DFT results

According to r²SCAN ΔSCF on r²SCAN+rVV10 geometries, a surface Ga atom (bonded to 3 N, and to O of the adsorbate; level with the adsorbate-free surface's top heavy atom) beside intact adsorbed CoCp(CO)2 on pristine GaN(10-10) (θ = 1.01 nm⁻²) (remark: its lab check passed, but had no case like this) has a Ga 2p3/2 chemical shift referenced to the substrate's own Ga 2p3/2 line of 0.50 eV, a Ga 2p3/2 BE shift from the substrate line (initial-state part only) of 0.34 eV and a final-state (screening) contribution to the Ga 2p3/2 binding energy shift from the substrate line of 0.16 eV.
At the PBEsol ΔSCF on r²SCAN+rVV10 geometries level, a Ga atom (in C2H6GaO3; bonded to O and C, and to 2 O of the surface) of the adsorbed product of the step O-GaMe2* + O3 → O-GaMe(OOOMe)* (earlier: GaMe3 binds at O-H and loses Me as CH4) on hydroxylated (010) surface of β-Ga2O3 with OH densities of 5.8 nm⁻² (terminal) and 5.8 nm⁻² (bridging) (θ = 0.73 nm⁻²) (remark: its lab check passed, but had no case like this; the product may have lower forms) shows a Ga 2p3/2 chemical shift referenced to the substrate's own Ga 2p3/2 line of 0.50 eV.